Within r²SCAN, Ho3Pd8Bi4 intermetallic (#225) is found to have a ΔEf of -0.65 eV/atom.
Measurements on P4O6 (P21/m) find a formation enthalpy of -1640.1 kJ/mol (298 K). Within r2SCAN+rVV10, P4O6 (I-43m) is found to have a ΔEf of -1.59 eV/atom.